rock-salt thorium nitride
functional: r2SCAN
electronic density of states near the Fermi level (within about 0.4 eV): 0.443 states/eV per atom

Mg2NiZnSn2 intermetallic (space group R3m, no. 160)
functional: PET-OMat-S (machine-learned potential)
Hill-averaged shear modulus GH: 28.23 GPa
isotropic Young's modulus in the Voigt–Reuss–Hill (VRH) scheme: 72.85 GPa
elastic stiffness c11: 97.21 GPa
elastic stiffness c12: 40.03 GPa
elastic stiffness c13: 37.65 GPa
elastic stiffness c33: 96.69 GPa

ordered Hf0.5Zr0.5N (space group P4/mmm, no. 123), (110) slab, 9.1 Å slab
functional: PBE
work function Φ: 2.17 eV

metallic silver (space group R-3m, no. 166), (0001) slab, 14.2 Å slab
functional: SCC-DFTB (tight binding)
E_surf: 1.08 J/m^2
observed: Ag (Fm-3m): mean surface energy 1.1 J/m² (solid-vapour, at the melting point)

beryllium cadmium mercury selenide (BeCdHgSe3) (space group P3m1, no. 156), (11-20) slab, 4.1 Å slab
functional: LDA
VBM depth below vacuum: 6.09 eV

KBBF (KBe2BO3F2), neutral vacancy on the K sublattice, 36-atom host supercell
functional: r2SCAN
total magnetization of the cell: 1 μ_B
largest atomic spin magnetic moment: 0.090 μ_B

ScZnInO4 (space group R3m)
functional: HSE06
calculated VBM–CBM gap: 3.50 eV

ordered Sn0.5Si0.25Ge0.25O2 (space group Immm, no. 71), P substituting for O (next to 1 Ge, 1 Si and 1 Sn), substituted fraction x = 1/16
functional: LDA
total magnetization of the cell: 0.926 μ_B
largest atomic spin magnetic moment: 0.302 μ_B

TiAu2 (space group I4/mmm), (001) surface, 16.9 Å film
functional: r2SCAN
magnetic moment: 0.28 μB per atom

Ti (space group Fm-3m), (001) surface, 6.2 Å film
functional: PBE
work function Φ: 3.95 eV
observed: Ti (hcp, P63/mmc): work function 4.33 eV

Pd3Sb2Se2 (space group C2/m, no. 12)
functional: PBE
calculated density: 7.958 g/cm^3
average nearest-neighbor distance ⟨dNN⟩: 2.576 Å
a: 11.79 Å
b-axis lattice constant: 8.394 Å
length of lattice vector c: 8.345 Å
cell angle beta (conventional cell): 133.3 °

ordered Si0.75Ge0.25O2 (space group C2, no. 5)
functional: PBEsol
static dielectric constant κ: 4.4

NiAl2 intermetallic (space group P-3m1, no. 164), (11-20) slab, 11.1 Å slab
functional: EAM (force field)
E_surf: 1.42 J/m^2

titanium tantalum carbide (TiTaC2) (space group R-3m, no. 166), S substituting for C, 25% S doping
functional: PBEsol
a: 3.145 Å
length of lattice vector c: 16.36 Å
mean distance between the dopant and its 6 nearest neighbours: 2.585 Å
atomic volume change ΔΩ/Ω0: 11.65 %

magnesium copper chromium selenide (MgCuCr4Se8) (space group F-43m, no. 216)
functional: PBE
remark: doubtful
electronic density of states near the Fermi level (within about 0.4 eV): 0.285 states/eV per atom
spin polarization P close to the Fermi level: 75.21 %

WCr2Si6 (space group C222), (001) surface, 12.8 Å film
functional: LDA
remark: doubtful
work function Φ: 4.53 eV

gallium indium oxide (GaInO3) (space group R-3, no. 148), (0001) slab, 9.4 Å slab
functional: PBE
calculated VBM–CBM gap: 1.91 eV
observed: bulk GaInO3 (β-Ga2O3 type, C2/m): band gap 3.3 eV (approximate)

Na2NBr (space group P-6m2, no. 187), C substituting for N, substituted fraction x = 1/8
functional: SevenNet-l3i5 (machine-learned potential)
substitutional energy: -1.01 eV

TaMnIrAl intermetallic (space group F-43m, no. 216), (110) slab, 8.5 Å slab
functional: PBE
remark: doubtful
electronic density of states near the Fermi level (within about 0.2 eV): 0.846 states/eV per atom

tungsten(IV) sulfide, neutral W antisite on the S site in a sheet, 36-atom host supercell
functional: HSE06@PBE
remark: doubtful
calculated maximum bandgap in the neighbourhood of the Fermi energy: 1.165 eV

ordered Mg0.25Cd0.25Zn0.5O (space group I4/mmm, no. 139)
functional: MACE-MPA-0 (machine-learned potential)
average volume per atom: 11.0 Å3/atom

rock-salt silver monochloride (space group Fm-3m, no. 225), (001) slab, 10.9 Å slab
functional: PW91
E_vac − E_CBM: 4.35 eV
observed: AgCl (Fm-3m): electron affinity 3 eV

ordered Hf0.75Ti0.25C (space group Pmmm, no. 47), Ta substituting for Ti, substituted fraction x = 1/4
functional: SCAN
electronic density of states near the Fermi level (within about 0.4 eV): 0.142 states/eV per atom

sylvite (muriate of potash), (001) slab, 15.6 Å slab
functional: PBE
VBM depth below vacuum: 6.16 eV
observed: KCl (Fm-3m): ionisation energy 8.72 eV (photoelectric threshold)

Ge2BiSbTe5 (space group Cm, no. 8), (010) slab, 6.1 Å slab
functional: r2SCAN
average nearest-neighbor distance ⟨dNN⟩: 2.771 Å
film thickness measured between the outermost atomic centers: 3.489 Å
smallest interatomic separation: 2.696 Å

W6Mo intermetallic (space group R-3, no. 148), (11-20) slab, 11.9 Å slab
functional: PBE
calculated VBM–CBM gap: 0.00 eV

ordered In0.5Al0.5N (space group P3m1, no. 156), neutral vacancy on the Al sublattice (site 1 of 3), 36-atom host supercell
functional: PBE
remark: doubtful: the moment doesn't fit the electron count, so bands are partly filled on this k-mesh
total magnetization of the cell: 2.494 μ_B
largest atomic spin magnetic moment: 0.389 μ_B

titanium niobium oxide (TiNbO4) (space group Cmmm, no. 65), (100) slab, 6.6 Å slab
functional: LDA
work function Φ: 5.22 eV

PtPdRu2Ni2Si3 (space group Amm2)
functional: MACE-MPA-0 (machine-learned potential)
formation energy from the elements: -0.54 eV per atom

MgCu2SnSe4 (space group C2/m)
functional: PET-OMAD-S (machine-learned potential)
remark: doubtful: it relaxed to a cell whose proportions differ from the given one's by over 8%
average volume per atom: 19.1 Å3/atom

zinc-blende cadmium(II) sulfide, (110) slab, 8.2 Å slab
functional: PBE
remark: doubtful: it includes the strain energy of another functional's geometry
E_surf: 0.34 J/m^2

PtCuO2 (space group Pmna), (110) surface, 9.9 Å film
functional: r2SCAN
remark: doubtful: it includes the strain energy of another functional's geometry
E_surf: 1.45 J/m^2